Calculated properties

Formula	Space group	System	Method	Remark	Result
4H-SiC	-	P_{C}-Oᵢ pair	r²SCAN	-	Eb for P_{C}⁺¹ + Oᵢ⁻² -> (P_{C}-Oᵢ)⁻¹ (positive = bound) 0.95 eV
La4Mg7Ge6	C2/m	(001) surface, ending in half a plane of Mg over LaMg	r²SCAN	-	WF 2.87 eV
(112)-oriented Zr₂Pt₂GaBi surface	I4̄2d	Zr-terminated, with Zr and Pt beneath, from the bulk band edges	HSE	-	E_vac − E_CBM 2.44 eV
baddeleyite-type HfO₂	-	C_{O}-Nb_{Hf} pair	HSE	C_O–Nb_Hf(+7) may not be converged	total magnetic moment in charge state +7 0 μ_B
SnS₂	R3̄m	Nb_{Sn}, site 6c at 0 0 0.44	r2SCAN+rVV10 with HSE06 band edges	-	ZPL position for hole capture by a center of charge 0 1.23 eV; relaxation energy for hole capture in charge state 0 0.31 eV; avg. phonon energy (h⁺ capture at q = 0) 24 meV; lower-bound Huang-Rhys factor for capture of a hole by the defect with charge 0 13.2; classical energy barrier for hole capture by multiphonon emission at charge 0 0.69 eV; peak photon energy emitted if hole capture by the 0 charge state is radiative 0.92 eV
IrSF	R3m	-	r2SCAN+rVV10	-	layer thickness d (between outermost atomic centres) 2.32 Å; relaxation strain of the exfoliated layer 0.0 %; basal spacing of the crystal 4.89 Å; closest interlayer contact distance 3.20 Å
CoSbS₃	Pnma	Sb_{Co}	r2SCAN with HSE06 band edges	further charges may be stable	emission FWHM at 300 K for hole capture in charge state +1 0.22 eV
Pt5SnP	P4/mmm	(100) surface, ending in Pt3P over Pt2Sn	r²SCAN	-	WF 5.29 eV
(010)-oriented orthorhombic Ru₂Ge₃ surface	-	terminated by 2 Ge, with 2 Ru beneath, from the bulk band edges	r²SCAN	-	VBM depth below vacuum 4.17 eV
YCo2AsN	Cmcm	(100) surface, ending in YCo2AsN over YCo2AsN	r²SCAN	-	surface energy per unit area 1.67 J m-2
Ru₀.₅Fe₀.₅Al₆	Cmcm	disordered solid solution	r²SCAN	-	heat of formation -0.24 eV/atom
FeNb4S8	P63/mmc	(10-10) surface, ending in half a plane of Nb over 2 S, 2 S, FeNb2, 2 S, 2 S, 2 Nb and 2 S	r²SCAN	-	isotropic surface stress f (tensile positive) 0.6 N/m
(213̄4)-oriented Tm₆ReO₁₂ surface	R3̄	Tm₆ReO₁₂-terminated, with Tm₆ReO₁₂ beneath	r²SCAN	-	vertical relaxation of surface rhenium (negative towards the centre of the slab) -0.17 Å
IrAs₁.₅Sb₁.₅	Im3̄	disordered solid solution	r²SCAN	-	heat of formation -0.39 eV/atom
Ti2AlC MAX phase	P63/mmc	dilute Si solute	r²SCAN	it replaces Al; with a chemical potential of -0.83 eV for the replaced atom	solution energy E_sol (elemental solute reference) -1.07 eV
moganite (SiO₂)	-	As_{Si}, site 8f at 0.17 0.25 0.15	r2SCAN with HSE06 band edges	-	ZPL position for hole capture by a center of charge 0 4.23 eV; relaxation energy for hole capture in charge state 0 2.36 eV; avg. phonon energy (h⁺ capture at q = 0) 63 meV; lower-bound Huang-Rhys factor for capture of a hole by the defect with charge 0 37.4; classical energy barrier for hole capture by multiphonon emission at charge 0 0.37 eV; peak photon energy emitted if hole capture by the 0 charge state is radiative 1.87 eV
AgBSe₂	I4̄2d	Se_{B}	r2SCAN with HSE06 band edges	further charges may be stable	number of singly occupied orbitals in the 0 charge state 1; number of singly occupied orbitals in the -1 charge state 0.00; number of singly occupied orbitals in the -2 charge state 1; number of singly occupied orbitals in the -3 charge state 0.00
FrSc(SeO₄)₂	P3̄	V_{O}, site 2d at 1/3 2/3 0.13, in equilibrium with the phases into which the crystal would decompose	r2SCAN with HSE06 band edges	further charges may be stable	E_form at the VBM (q = +2) -2.29 eV; E_form at the VBM (q = +1) -1.28 eV; E_form at the VBM (q = 0) 0.21 eV
(011)-oriented Ni₂GeSi surface	Pmc2₁	Ge-terminated, with Ge and 2 Ni beneath	r²SCAN	-	WF 4.92 eV
ordered zincblende SiGe	-	migration of the Zr interstitial, q=+1, unpaired electrons: 3	r²SCAN	If the spin changes on the way, to 1 unpaired electrons, the barrier in r2SCAN could be as low as 1.99 eV; If the spin changes on the way, to 1 unpaired electrons, the barrier in HSE06 could be as low as 2.05 eV	migration barrier for 3D diffusion 2.36 eV
LaSi2P6	Cmc21	Se on P's site, site 8b at 0.21 0.12 0.04, in the growth that favours it most	r2SCAN with HSE06 band edges	-	defect formation energy at mid-gap 0.87 eV
(010)-oriented RbV₃O₈ surface	P2₁/m	terminated by O (out of VO), with V (out of VO), O, O, RbVO₂, O, O and VO beneath, from the bulk band edges	r²SCAN	-	E_vac − E_CBM 5.61 eV
Zr₉Mo₄O₃	P6₃/mmc	neutral V_{O}, O-rich	r²SCAN	-	energy of formation 6.27 eV
ScGa₇N₈	Cm	O_{N}, site 2a at 0.76 0 0.65, in the growth that favours it most	r2SCAN with HSE06 band edges	-	defect formation energy at mid-gap 0.04 eV
(0001)-oriented Mo₁₅S₁₉ surface	P6₃/m	S-terminated, with 3 Mo, 3 S and S beneath	r²SCAN	-	WF 5.55 eV
Ba₃NF₃	P2₁/m	Nᵢ, in equilibrium with the phases into which the crystal would decompose	r2SCAN with HSE06 band edges	-	defect formation energy at mid-gap 0.35 eV
zincblende InP	F4̄3m	Si_{In}-Sn_{In} pair	HSE	-	total magnetic moment in charge state +2 0 μ_B
BiGa₂S₄	P4/nnc	As_{S}	r2SCAN with HSE06 band edges	-	number of singly occupied orbitals in the +1 charge state 0.00; number of singly occupied orbitals in the 0 charge state 1; number of singly occupied orbitals in the -1 charge state 0.00
YVO₄	Cmcm	Zr_{Y}, in the growth that favours it most	r2SCAN with HSE06 band edges	further charges may be stable	E_form at the VBM (q = +1) -2.72 eV; E_form at the VBM (q = 0) 1.01 eV
(112̄0)-oriented Sr₄RhO₆ surface	R3̄c	terminated by 2 Sr, with 2 O beneath, from the bulk band edges	r²SCAN	-	VBM depth below vacuum 2.85 eV
hafnon (HfSiO₄)	-	Clᵢ	r2SCAN with HSE06 band edges	-	ZPL energy for electron capture by the 0 charge state 4.68 eV; dFC (electron capture, initial charge state 0) 1.69 eV; average phonon energy for electron capture in charge state 0 62 meV; Huang–Rhys factor S (lower bound, electron capture, q = 0) 27.0; classical nonradiative multiphonon (NMP) barrier for electron capture in charge state 0 1.33 eV; peak photon energy emitted if electron capture by the 0 charge state is radiative 2.99 eV
defect chalcopyrite ZnGa₂Te₄	I4̄	Si_{Ga}, site 2b at 0 0 0.5	DD-RSH-CAM	-	(0/+1) charge transition level above the VBM 1.60 eV; (0/+1) charge transition level below the CBM 0.36 eV; (-1/0) charge transition level above the VBM 1.73 eV; (-1/0) charge transition level below the CBM 0.24 eV